LDA predicts that CoNiAgAl₃ in I4/mmm, no. 139 (ordered I4/mmm structure with 80% unlike-atom pairs) (remark: doubtful: it includes the strain energy of another functional's geometry) has a formation energy per atom of -0.5 eV atom⁻¹.
G0W0+BSE gives Li₂BaSiO₄ in I4̄2m, no. 121 (+2% (100) biaxial strain) a power reflection coefficient at 589 nm of 7.997 % and a RI at 589 nm of 1.789.